Compound, Space group, Method, Result
Ti₃Cr₂Si₃, P6₃/mcm, r²SCAN, ε2^inter(3 eV) 14; ε2^inter(5 eV) 8.5
La₄Ru₂Zn₃, C2/m, r²SCAN, ε2^inter(3 eV) 15; ε2^inter(5 eV) 6.3
CaAgSn₂Se₄, P2/m, r2SCAN+rVV10, ε2^inter(3 eV) 13; ε2^inter(5 eV) 11
Mg6IrZn5, P2/m, r²SCAN, ε2^inter(3 eV) 9.5; ε2^inter(5 eV) 3.4
Ba₂In₂Sn₂As, C2/m, r²SCAN, ε2^inter(0.5 eV) 31; ε2^inter(0.75 eV) 24; ε2^inter(1 eV) 23; ε2^inter(1.25 eV) 19; ε2^inter(1.5 eV) 19; ε2^inter(2 eV) 16
La₄CS₃, P2/c, r²SCAN, ε2^inter(0.5 eV) 27; ε2^inter(0.75 eV) 8.9; ε2^inter(1 eV) 3.7; ε2^inter(1.25 eV) 1.8; ε2^inter(1.5 eV) 1.9; ε2^inter(2 eV) 3.3
Ti₈C₄O₃, C2/m, r²SCAN, ε2^inter(0.5 eV) 65; ε2^inter(0.75 eV) 42; ε2^inter(1 eV) 34; ε2^inter(1.25 eV) 29; ε2^inter(1.5 eV) 27; ε2^inter(2 eV) 14
RbAu2Pb2, C2/m, r²SCAN, ε2^inter(3 eV) 8.4; ε2^inter(5 eV) 4.7